At the SOGGA level, SnPbGe2CSi3 (space group Pm) (remark: doubtful: the cell and its end members may not have kept one structure) shows an energy of mixing from SnPbGe3Si3 and SnPbC3Si3 in the Pm structure of 67.83 meV/atom.